Calculated properties

compound & case & theory & nickel–phosphorus bond length in the adsorbate [angstrom] & fluorine–phosphorus bond length in the adsorbate [angstrom] \\
\hline
Ni(PF$_{3}$)$_{4}$ adsorbate on the NiAl(110) slab with mixed Al–Ni termination and a pre-existing adlayer of 4.9 C$_{2}$H$_{5}$ units per nm² & surface cell area 1.64 nm² & rev-vdW-DF2 & 2.10 & 1.58 \\